Simulation summary

* SiGe in Pmna, +1.5% shear strain between [100] and [010]: MACE-MPA-0 (machine-learned potential) lowest optical phonon frequency at Γ (imaginary shown as negative) 87.24 cm-1
* antifluorite Li₂S in Fm3̄m: PET-OMat-S+D3(BJ) (machine-learned potential) lowest optical phonon frequency at Γ (imaginary shown as negative) 369.0 cm-1
* HfZrGe₂O₈ in Pm: SevenNet-l3i5 (machine-learned potential) lowest optical phonon frequency at Γ (imaginary shown as negative) 68.47 cm-1
* YCd3 in Fm-3m, at 4 GPa: PET-OMat-S (machine-learned potential) lowest optical phonon frequency at Γ (imaginary shown as negative) 107.7 cm-1
* AgIn in P6̄m2, +0.75% uniaxial strain along [11-20]: PET-MAD-S 1.6 (machine-learned potential) lowest optical phonon frequency at Γ (imaginary shown as negative) 70.17 cm-1
* PbGeO₃ in Cmcm: PBE+D3(BJ) lowest optical phonon frequency at Γ (imaginary shown as negative) 50.25 cm-1
* GaAl₄PAs₄ in R3m, +2% biaxial strain in the (0001) plane: r²SCAN lowest optical phonon frequency at Γ (imaginary shown as negative) 53.72 cm-1, mean electronic dielectric constant ε∞ 8.755, isotropically averaged refractive index n(λ → ∞) 2.959
* HfSSe in P3m1: PBE+D3(BJ) lowest optical phonon frequency at Γ (imaginary shown as negative) 110.8 cm-1